formula & system & method & p contribution to the site's PAW-sphere spin magnetisation [electrons] \\
\hline
zinc oxide & $\mathrm{Pd_{Zn}}$ defect, charge -1, spin 1/2, about Cs symmetry, nucleus: O with 4 Zn at 1.96 to 1.99 Å, 3.25 Å from the atom with the most spin & DFT-HSE06 & 0.005 \\